* Ga3N2Sb (Cm): r2SCAN average nearest-neighbor distance around N (CN = 4) 2.036 Å
* BeZn4Te5 (beryllium zinc telluride) (R3m): HSE06 (remark: doubtful: it includes the strain energy of another functional's geometry) formation energy per atom -0.56 eV/atom